A vacancy of Si next to interstitial Li in diamond cubic Si (Fd-3m) (charge +1, spin 1, about Cs symmetry, nucleus: Si with 4 Si at 2.35 to 2.36 Å, 3.65 Å from the atom with the most spin, mean of 2 alike) was studied in r2SCAN on HSE06 geometries (remark: the isotropic part lacks core polarization), where its isotropic HFCC of ²⁹Si equals -9.54 MHz and its silicon-29 dipolar hyperfine coupling constant (A∥ − A_iso)/2 equals -2.27 MHz. Within PBEsol on HSE06 geometries, Fe_Si in 4H-carborundum (4H polytype, charge -2, spin 2, on the hexagonal site of Si, about Cs symmetry, nucleus: Si with 4 C at 1.81 to 1.91 Å, 3.08 Å from the atom with the most spin) (remark: sensitive to the k-mesh; the isotropic part lacks core polarization) is found to have an isotropic HFCC of ²⁹Si of -6.10 MHz and a silicon-29 dipolar hyperfine coupling constant (A∥ − A_iso)/2 of -0.62 MHz.